First-principles data

crystal & symmetry & system & functional & result \\
\hline
BaZnP2O7 (barium zinc diphosphate) & P-1 & - & r2SCAN0 & calculated band gap 7.76 eV \\
K2MgBr4 & Cmmm & - & r2SCAN+rVV10 & net magnetization 0.00 μB per atom \\
double perovskite Sr2ScTaO6 & P2_1/c & - & hybrid DFT (HSE06) & calculated Eg (direct) 5.16 eV; calculated E_gap with SO coupling 5.06 eV \\
MoZn7 & Fm-3m & - & DFT (r2SCAN) & net magnetization 0.00 μB per atom \\
ZnMn3O7·3H2O & R-3 & - & r2SCAN+U+rVV10 & shear modulus μ 47 GPa; elastic modulus 121 GPa \\
Zr2S3 & P2_1/m & - & DFT (r2SCAN) & E_form -1.87 eV per atom \\
stannite Cu2CdSiTe4 & I-42m & - & DFT (r2SCAN) & V/N 28.0 A^3/atom \\
KGe3As3 & Pnma & - & r2SCAN+rVV10 & crystallographic density Dx 4.51 g/cm^3; energy above the convex hull of competing phases 13 meV atom⁻¹; energy of cohesion 3.43 eV per atom \\
La2Co2O3S2 & I4/mmm & - & DFT (r2SCAN) & crystallographic density Dx 5.87 g/cm^3; energy above the convex hull of competing phases 59 meV atom⁻¹; energy of cohesion 5.77 eV per atom \\
SrPdSn3 & I4mm & - & DFT (r2SCAN) & calculated band gap 0.00 eV \\
Ru3Al2Si & Cmmm & (110) facet & DFT (r2SCAN) & E_vac − EF 4.30 eV \\
AgCuHgSiS4 & I-4 & - & DFT (r2SCAN) & V/N 20.7 A^3/atom \\
Y3Ge7 & Cmmm & - & DFT (r2SCAN) & crystallographic density Dx 6.22 g/cm^3; energy above the convex hull of competing phases 89 meV atom⁻¹; energy of cohesion 4.48 eV per atom; density of states at the Fermi level 0.29 per eV per atom \\
Fe3Zn4 & I4/mmm & double counting: fixed, bands: r2scan, kelvin: 600 & r2SCAN+DMFT at 600 K with a fixed double counting, paramagnetic & PM-state E_gap (DMFT) 0.0 eV; maximum single-axis long-lived local moment of the paramagnetic phase from DMFT 2.03 μ_B; largest unscreened (instantaneous) local moment along one axis within DMFT 2.44 μ_B \\
MnV2O5 & Cmcm & - & hybrid DFT (HSE06) & V/N 13.2 A^3/atom \\
NaAlMo2O8 & C2/c & - & DFT (r2SCAN) & shear modulus μ 24 GPa; elastic modulus 60 GPa \\